## Ge2SSe [No. 11]
rVV10 results
lowest q = 0 optical phonon frequency ν_opt (minus sign if imaginary): 29.75 1/cm

## SnCdSeTe [No. 160], (11-20) face, t_film = 6.5 Å
r2SCAN+SOC results
VBM depth below vacuum: 5.07 eV

## tolbachite (CuCl2) [C2/m], sheet, 2 layers
r2SCAN+D3(BJ) results
largest on-site spin moment: 0.578 μB

## WMoS3Te [No. 44], neutral molybdenum monovacancy (VMo) (site 1 of 2), 24-atom cell, chemical potentials of the pure elements
DFT-LDA results
remark: doubtful: it includes the strain energy of another functional's geometry
defect formation enthalpy ΔHf: 6.81 eV